{"formula": "m-ZrO2", "case": "N_{O}–Si_{Zr} complex, charge 0, spin 1/2, on the O site with 4 Zr at a mean 2.21 Å, about C1 symmetry, nucleus: Zr with 6 O at 2.03 to 2.26 Å and 1 N at 2.46 Å, 2.46 Å from the atom with the most spin", "xc": "r²SCAN on HSE06 geometries", "remark": "this charge is never the stable one", "quadrupole coupling eQVzz/h of ⁹¹Zr [MHz]": 38.3, "net spin on the atom (in its Voronoi cell) [electrons]": 0.003}